formula & symmetry & case & theory & remark & μ_Ga in the PAW sphere at defect charge state q = +2 [μ_B] & μ_Ga in the PAW sphere at defect charge state q = 0 [μ_B] \\
\hline
WO$_3$ & P2$_1$/c & Ga dopant on a W site & DFT (r2SCAN) & this charge state isn't settled & 0.00 & -0.01 \\